First-principles data

According to DD-RSH-CAM, an Ar_i center in InAl3As4 [#215] (alloy with an ordered atomic arrangement) (remark: the carriers may be the host's own; a lower state may be missing; this method missed its lab check) has a transition level above valence band (+2/0) of 0.33 eV and a transition level below conduction band (+2/0) of 1.92 eV.